Si(100)-(2×1) surface made up of H–Si–Si–OH dimers with all OH groups on one side of the row, band of the rock of CH3 bonded to N (mixed with the rock of CH3 bonded to C; the higher in wavenumber of 2 such; 3 modes per cell) at the reacting site after the step O-H* + Hf(NEtMe)4 → O-Hf(NEtMe)3* + HNEtMe, simulation cell of 1.2 nm²
functional: GGA-PBEsol
remark: the product may have lower forms
intensity-weighted ⟨ν̃_harm⟩: 1210 cm^-1

alpha-cristobalite SiO<sub>2</sub> (101) surface carrying 4.9 × 10¹⁴ NH<sub>2</sub>/cm², band of the antisymmetric C-H stretch of CH3 bonded to Si (6 modes per cell) at the reacting site after the step N-H* + SiMe3(NMe2) → N-SiMe3* + HNMe2, simulation cell of 1.6 nm²
functional: GGA-PBEsol
remark: such values missed their lab check in r2SCAN+rVV10; one of several forms of this termination; the product may have lower forms
intensity-weighted ⟨ν̃_harm⟩: 3035 cm^-1

fluorinated monoclinic HfO2(-111), with 18.3 F per nm², band of the Hf-F stretch of F bonded to Hf (6 modes per cell), simulation cell of 1.3 nm²
functional: rev-vdW-DF2
remark: such values missed their lab check in r2SCAN+rVV10
intensity-weighted ⟨ν̃_harm⟩: 639 cm^-1

surface-hydroxylated α-Al<sub>2</sub>O<sub>3</sub>(0001) with bridge-bonded OH at an areal density of 15.3 nm⁻², gain peak (mostly the O-H stretch of hydrogen-bonded OH bonded to two Al; the highest in wavenumber of 3 such) in the infrared difference spectrum (after less before, reacting groups only, field normal to the surface, 20 cm-1 line width) of the step O-H* + MoF6 → O-MoF5* + HF, simulation cell of 1.4 nm²
functional: r²SCAN+rVV10
remark: such values missed their lab check in r2SCAN+rVV10; the product may have lower forms
harmonic vibrational frequency: 3831 cm^-1

beta-silicon nitride in P6<sub>3</sub>/m, hydrogen interstitial adjacent to germanium on the silicon site, charge +1, C1 symmetry, local vibrational mode: the highest of 4, mainly a stretch of N-H
functional: PBEsol at r²SCAN's lattice
remark: rough, as the stretch pulls hard on its neighbours
harmonic frequency: 2181 cm^-1

Ge(110) with adsorbed H covering the rest of the surface, band of the symmetric Ge-H stretch of GeH3 bonded to Ge (one mode per cell) at the reacting site before the step GeH3* → GeH* + H2(g) (at two bonded surface atoms (Ge-GeH3 and Ge-H)), simulation cell of 1.4 nm²
functional: GGA-PBEsol
harmonic vibrational frequency: 2049 cm^-1

clean Si0.75Ge0.25(001)-2×1, band of the twist of SiH2 bonded to two Si (mixed with the wag of SiH2 bonded to two Si; one mode per cell) at the reacting site after the step Si2H6(g) → Si2H5* + H* (at the two atoms of one dimer (bare Si and bare Si)), simulation cell of 2.4 nm²
functional: r²SCAN+rVV10
remark: the product may have lower forms
harmonic vibrational frequency: 656 cm^-1